| Crystal | Space group | Case | Functional | Result |
|---|---|---|---|---|
| SrH2SnO2BrCl | Cm, no. 8 | - | DFT-PBEsol | calculated bandgap energy 2.57 eV |
| MgHfN2 | R-3m | -1.5% uniaxial strain along [0001], other dimensions held | DFT-r2SCAN | nearest-neighbor distance averaged over all atoms 2.205 Å; d_min(Hf–first shell) 2.188 Å; maximum distance from Hf to its first-shell neighbors 2.188 Å |